Computed values

H_i near the SiO2/Si0.75Ge0.25(110) interface, Si0.75Ge0.25 coherently strained to Si, 0.1 Å into the Si0.75Ge0.25 from interface 2, bonded to 1 O at charge +1, bonded to 1 Si at charge -1 / HSE06 (remark: one site in one model; a metastable level; its depth differs with its charge; this method missed its lab check) / transition level above valence band of Si0.75Ge0.25 (+1/0): 0.89 eV / transition level below conduction band of Si0.75Ge0.25 (+1/0): 0.00 eV / transition level above valence band of amorphous SiO2 (+1/0): 4.76 eV / transition level below conduction band of amorphous SiO2 (+1/0): 2.71 eV